Simulation summary

the gas-phase dissociative electron attachment e⁻ + Si(nPr)F3 → SiF3⁻ + nPr | B2GP-PLYP-D3(BJ)//ωB97X-D3(BJ) (remark: not checked against measurements) | 0 K thermochemical limit for the reaction 1.81 eV
the gas-phase ion-pair formation e⁻ + XeF → Xe⁺ + F⁻ + e⁻ | CCSD(T)//ωB97X-D3(BJ) (remark: not checked against measurements) | 0 K thermochemical limit for the reaction 8.72 eV
ionizing collision of an electron with a free NbCl3 molecule producing NbCl2 + Cl⁺ + 2e | PBE0-D3(BJ)//ωB97X-D3(BJ) (remark: not checked against measurements) | 0 K thermochemical limit for the reaction 17.27 eV
the gas-phase dissociative ionization e⁻ + As(SH)3 → As(SH)2⁺ + SH + 2 e⁻ | r²SCAN-D4//ωB97X-D3(BJ) (remark: not checked against measurements) | 0 K thermochemical limit for the reaction 9.77 eV
gas-phase dissociative electron attachment e⁻ + SnH2(NMe2) → SnH(NMe2) + H⁻ | PBE0-D3(BJ)//ωB97X-D3(BJ) (remark: not checked against measurements) | 0 K thermochemical limit for the reaction 0.91 eV
ionizing collision of an electron with a free CoFCl2 molecule producing CoCl2 + F⁺ + 2e | ωB97M-V//ωB97X-D3(BJ) (remark: not checked against measurements) | 0 K thermochemical limit for the reaction 20.06 eV
gas-phase dissociative electron attachment e⁻ + SiH3(NEtMe) → SiH3⁻ + NEtMe | PBE0-D3(BJ)//ωB97X-D3(BJ) (remark: not checked against measurements) | 0 K thermochemical limit for the reaction 2.25 eV
gas-phase DEA reaction ZrH3Cl + e⁻ → ZrH3 + Cl⁻ | B2GP-PLYP-D3(BJ)//ωB97X-D3(BJ) (remark: not checked against measurements) | 0 K thermochemical limit for the reaction 1.80 eV
formation of the CO⁺/MoH(CO)3⁻ ion pair in electron collisions with free MoH(CO)4 molecules | B2GP-PLYP-D3(BJ)//ωB97X-D3(BJ) (remark: not checked against measurements) | 0 K thermochemical limit for the reaction 12.44 eV
gas-phase ion-pair formation e⁻ + InH3(NHMe2) → InH2(NHMe2)⁺ + H⁻ + e⁻ | PBE0-D3(BJ)//ωB97X-D3(BJ) (remark: not checked against measurements) | 0 K thermochemical limit for the reaction 7.92 eV
electron-impact cracking of ZrF4(CO) gas to ZrF4⁺ + CO + 2e⁻ | PBE0-D3(BJ)//ωB97X-D3(BJ) (remark: not checked against measurements) | 0 K thermochemical limit for the reaction 13.92 eV
electron-impact cracking of C3H6 gas to C2H3⁺ + CH3 + 2e⁻, parent molecule: propene | CCSD(T)//ωB97X-D3(BJ) | 0 K thermochemical limit for the reaction 12.89 eV
gas-phase electron-impact dissociative ionization Y(NH2)2 + e⁻ → NH2⁺ + Y(NH2) + 2e⁻ | CCSD(T)//ωB97X-D3(BJ) (remark: not checked against measurements) | 0 K thermochemical limit for the reaction 14.68 eV
the gas-phase dissociative ionization e⁻ + TiF(OH)3 → Ti(OH)3⁺ + F + 2 e⁻ | CCSD(T)//ωB97X-D3(BJ) (remark: not checked against measurements) | 0 K thermochemical limit for the reaction 13.21 eV
the gas-phase dissociative ionization e⁻ + OsOF → OsF⁺ + O + 2 e⁻ | PBE0-D3(BJ)//ωB97X-D3(BJ) (remark: not checked against measurements) | 0 K thermochemical limit for the reaction 14.66 eV
dissociative electron capture by gaseous ReO(OH) to form the ReO⁻ anion and neutral OH | PBE0-D3(BJ)//ωB97X-D3(BJ) (remark: not checked against measurements) | 0 K thermochemical limit for the reaction 3.44 eV